formula & symmetry & system & functional & remark & result \\
\hline
C1 Si1 & F-43m & Si-site Ga at the 90° C-core Shockley partial, Burgers vector 1/6⟨112⟩, line along ⟨110⟩, glide plane (111), core structure: glide set, with the double-period reconstruction, one defect per 12.3 Å of line & HSE06 on r²SCAN geometries & not checked against measurements & most stable charge state (at the core, Fermi level at mid-gap) -1 e; most stable charge state (in the bulk, Fermi level at mid-gap) -1 e; transition level above the bulk valence band (0/-1, at the core) 0.70 eV; transition level above the bulk valence band (0/-1, in the bulk) 0.25 eV \\
a-InGaZnO (In:Ga:Zn = 2:1:3) & - & metal with a share of the trapped electrons at an O vacancy holding one H (charge -1; with two electrons trapped on metals) & r²SCAN ΔSCF & not checked against measurements; a learned potential made the glass; most sites may ionize in a larger cell; some sites include a lasting rearrangement of the glass; most sites are probably less stable than at charge +1 & scatter (1σ) of the core-level Ga 2p binding-energy shift (over 6 sites where that is Ga) 0.26 eV \\
bare monoclinic ZrO2(-111) & - & surface O atom (bonded to 2 Zr, and to Br of the adsorbate; 0.1 Å above the adsorbate-free surface's top heavy atom) beside reacted Br2 (split into Br (on Zr) and Br (on O and Zr)), coverage 0.75 per nm² & r²SCAN ΔSCF on r²SCAN+rVV10 geometries & its lab check passed, but had no case like this; other products may be lower & core-level O 1s binding energy (from the vacuum level of the adsorbate-free surface, calibrated to one measured line) 536.25 eV; core-level O 1s binding-energy shift (relative to the substrate's own line) 1.10 eV; initial-state part of the O 1s shift (relative to the substrate's own line) 1.22 eV; final-state (screening) part of the O 1s shift (relative to the substrate's own line) -0.12 eV \\
amorphous In-Ga-Zn oxide (In:Ga:Zn = 1:3:6) & - & O atom (neighbours Zn at 1.91 Å (which has 4 O), In at 2.09 Å (5 O), In at 2.10 Å (5 O); 1.72 Å from the defect) at an O vacancy (charge +2; the missing O was bonded to 3 In and 1 Zn; nearest metals Zn at 2.4 Å, In at 2.4 Å, In at 2.5 Å, In at 2.7 Å and In at 2.9 Å) & HSE06 ΔSCF on r²SCAN geometries & not checked against measurements; a learned potential made the glass; includes a lasting rearrangement of the glass; without the cell's charged background, about 0.2 eV higher per unit of positive charge & core-level O 1s binding-energy shift (relative to its element's mean in the defect-free film) -0.47 eV \\
a free-standing (11-20) film of 8 cation layers cut from hexagonal (P-3m1) La2O3 & - & indexed on a 3.9 × 3.9 × 6.1 Å cell, with 2 HF taken up on each face per 41 Å² cell & r²SCAN+rVV10 & not checked against measurements & mean bond length of F bound to 2 cations (at the surface) 2.44 Å; mean Bader charge of F bound to 2 cations (at the surface) -0.83 e; mean bond length of F bound to 3 cations (at the surface) 2.46 Å; mean Bader charge of F bound to 3 cations (at the surface) -0.81 e; mean bond length of O bound to 4 cations (at the surface) 2.49 Å; mean Bader charge of O bound to 4 cations (at the surface) -1.39 e \\
bare α-Al2O3(1-102) & - & ordered monolayer of the amine C10H6F17N (R-NH2 → RNH2*, R = 1H,1H,2H,2H-perfluorodecyl), 2.05 molecules per nm², 1 per cell & rev-vdW-DF2 & this kind of calculation missed its lab check; such changes were mostly too negative & change in work function on coating (the step in the vacuum level, with no band bending) -0.73 eV \\
Al1 Nb3 & Pm-3n & isolated [110] nanowire with a diameter of 0.46 nm, made, 7 atoms per repeat, as Al2Nb5, 300 K, current along the wire & RPBE on rescaled r²SCAN geometries & not checked against measurements & ballistic conductance 0.826 G₀; ballistic conductance per cross-sectional area 0.376 ×10¹⁵ S/m²; ratio to the bulk's ballistic conductance per area 0.381; ratio to the bulk's conductivity (at the same constant relaxation time) 0.324; share of the ballistic conductance in the majority spin channel 59 % \\
zinc-blende ZnS & F-43m & Bi on S's site, with the pure elements as reservoirs & rev-vdW-DF2 with HSE06 band edges & not checked against measurements & formation energy with Fermi level in mid gap 4.07 eV; most stable charge with Fermi level in mid gap 0.00 e \\
amorphous In-Ga oxide (In:Ga = 3:1) & - & In atom (bonded to 6 O; 3.87 Å from the defect) at an O vacancy holding two H (charge 0; as two H on metals; the missing O was bonded to 3 In and 1 Ga; nearest metals Ga at 2.1 Å, In at 2.2 Å, In at 2.2 Å, In at 2.3 Å and In at 3.6 Å) & r²SCAN & not checked against measurements; a learned potential made the glass; with the core hole its sign may differ & initial-state In 1s binding-energy shift (relative to its element's mean in the defect-free film) -0.49 eV; initial-state In 1s binding-energy shift (relative to the same atom without the defect) -0.15 eV \\
a-InGaZnO (In:Ga:Zn = 5:1:6) & - & In atom (neighbours O at 2.05, 2.11, 2.12, 2.22 and 2.26 Å; nearest metal Zn at 3.01 Å; 2.66 Å from the defect) at interstitial H (charge +1; as a hydroxyl; nearest metals Ga at 2.6 Å, In at 2.7 Å, In at 2.8 Å, In at 2.9 Å and Zn at 3.3 Å) & LAK ΔSCF on r²SCAN geometries & not checked against measurements; a learned potential made the glass; without the cell's charged background, about 0.2 eV higher per unit of positive charge & core-level In 3d binding-energy shift (relative to its element's mean in the defect-free film) 0.54 eV \\
regular Si-Si bond with added OH near the interface of nitrided SiO2 on Si(001) & - & 1.2 Å into the Si from interface 1 & r²SCAN & one site in one model; a metastable level in HSE06; a lower structure may be missing; its rebonding leaves an atom further out short of a bond; the defect moves or rebonds away from this site; the same calculation in HSE06 missed its lab check & transition level above valence band of Si (0/-1) 0.65 eV \\
gaseous Ru(cod)(CO)3 & - & name: tricarbonyl(1,5-cyclooctadiene)ruthenium & binary-encounter-Bethe (BEB) theory on G0W0 levels//ωB97X-D3(BJ) & not checked against measurements & peak total electron-impact ionization cross section 36.9 Å²; electron energy at the peak of the ionization cross section 77 eV \\